DFT results

AlTe (Fmm2, #42) was studied in r2SCAN+rVV10, where its hole density of states mass equals 0.97 m_e, its effective density of valence states at 300 K equals 2.4e+19 per cm³ and its distance to the next valence band equals 1.00 eV.
Within r2SCAN+rVV10, CdPoI (C2/m) is found to have a hole density of states mass of 0.85 m_e, an effective density of valence states at 300 K of 2e+19 per cm³ and a distance to the next valence band of 0.81 eV.
ZnRuCl6 (C2/m) was studied in r2SCAN+rVV10, where its hole density of states mass equals 7.9 m_e, its effective density of valence states at 300 K equals 5.6e+20 per cm³ and its distance to the next valence band of its spin equals 0.44 eV.
SrHfBr6 (C2/m, #12) was studied in r2SCAN+rVV10, where its hole density of states mass equals 8.1 m_e, its effective density of valence states at 300 K equals 5.8e+20 per cm³ and its distance to the next valence band equals 0.00 eV.